Calculated properties

With r2SCAN, we obtain for an O atom (bonded to 1 Ga and 2 Zn; 3.43 Å from the defect) at an O vacancy (charge 0; the missing O was bonded to 2 In and 1 Zn; nearest metals In at 1.8 Å, Zn at 2.1 Å, In at 2.5 Å, Ga at 3.1 Å and Ga at 3.6 Å) in amorphous InGaZnO4 of low density (5.24 g/cm³) (remark: not checked against measurements; a learned potential made the glass; with the core hole its sign may differ) an O 1s XPS binding energy shift (initial-state approximation) referenced to the mean of all O sites in the defect-free film of -0.41 eV and a ΔEB(O 1s, initial state) with respect to the same site in the defect-free cell of -0.03 eV.